DFT results

According to PBEsol, B12PbSi (P4/mmm) (remark: doubtful: it includes the strain energy of another functional's geometry) has a formation energy of 0.31 eV/atom.

According to r2SCAN, TiTaGe2Si2 (F222, orthorhombic) has a formation energy of -0.37 eV/atom.

According to LDA, Sn2SbCl (P-6m2) (remark: doubtful: it includes the strain energy of another functional's geometry) has a formation energy of -0.35 eV/atom.

According to MACE-MPA-0 (machine-learned potential), Zr5C2N3 (R-3m) has a formation energy of -1.45 eV/atom.

According to PBEsol, CrMoN2 (Pmm2) has a formation energy of -0.61 eV/atom.

According to PBE, LuGdIn2 (Fm-3m) has a formation energy of -0.44 eV/atom.

According to PET-OMat-S (machine-learned potential), L11 NiCu (R-3m) has a formation energy of 0.01 eV/atom.

According to PBEsol, Sn2Si3Ge5 (I-4m2) has a formation energy of 0.07 eV/atom.

At the PBE+D3(BJ) level, Ag2CuBi (Pmm2, orthorhombic) (remark: doubtful: it includes the strain energy of another functional's geometry) shows a formation energy of 0.15 eV/atom.

At the PBE level, Co2HfPt2 (I4/mmm, tetragonal) (remark: doubtful: it includes the strain energy of another functional's geometry) shows a formation energy of -0.33 eV/atom.

According to PBE, AuScGa2 (Fm-3m) has a formation energy of -0.40 eV/atom.

At the r2SCAN level, Cd4MnSe5 (R3m, rhombohedral) (remark: doubtful: it includes the strain energy of another functional's geometry) shows a formation energy of -0.78 eV/atom.

According to SevenNet-l3i5 (machine-learned potential), CuBi (P63/mmc, hexagonal) has a formation energy of 0.11 eV/atom.

According to SevenNet-l3i5+D3(BJ) (machine-learned potential), In4Ga3As7 (R3m, rhombohedral) has a formation energy of -0.21 eV/atom.

According to PBE, Ge3Sn3N8 (P-6) has a formation energy of 0.22 eV/atom.

At the PBEsol level, LuYOsZn (F-43m, cubic) (remark: doubtful) shows a formation energy of -0.31 eV/atom.

According to PBEsol, ordered Ta0.5Nb0.5N (Imm2, orthorhombic) has a formation energy of -1.38 eV/atom.

According to SevenNet-l3i5 (machine-learned potential), Ba3In2O5F2 (I4/mmm, tetragonal) has a formation energy of -2.50 eV/atom.

At the PET-OMat-S (machine-learned potential) level, Ga5AlPAs5 (Pm) shows a formation energy of -0.37 eV/atom.

According to PET-OMAD-S (machine-learned potential), GaIn2N3 (P3m1, trigonal) has a formation energy of -0.15 eV/atom.

At the SevenNet-l3i5 (machine-learned potential) level, Hf3Zn (Pmm2, orthorhombic) shows a formation energy of -0.03 eV/atom.

At the RPBE level, Ti2MoRu3 (P4/mmm) (remark: doubtful: it includes the strain energy of another functional's geometry) shows a formation energy of -0.38 eV/atom.

At the PBE level, HfNiSi4 (R-3m, rhombohedral) shows a formation energy of -0.35 eV/atom.

According to PBEsol, C15 TaCo2 (Fd-3m) (remark: doubtful: it includes the strain energy of another functional's geometry) has a formation energy of -0.25 eV/atom.